DFT results

Co (P6₃/mmc), randomly distributed N interstitials, 6.2 for every 100 sites of the host lattice, starting from ferromagnetic order, stationary atoms, mean over transport directions / PBEsol + Kubo-Greenwood (remark: not checked against measurements; functionals differ widely on it) / residual electrical resistivity of the up-spin subband alone (initial moments taken as spin up) 94 μΩ·cm / ρ0↓ (↓ = spin antiparallel to the starting moments) 89 μΩ·cm
Os₂Al₃ (I4/mmm), atomic site-swapping disorder, long-range order parameter 0.00, where 1 is ordered and 0 random, begun with parallel moments, atoms at rest, averaged over directions / LDA + Kubo-Greenwood on PBEsol geometries (remark: not checked against measurements; the lattice partly rebuilt itself on relaxing; a cell changed shape, which a film might not allow) / residual electrical resistivity of the up-spin subband alone (initial moments taken as spin up) 550 μΩ·cm / ρ0↓ (↓ = spin antiparallel to the starting moments) 550 μΩ·cm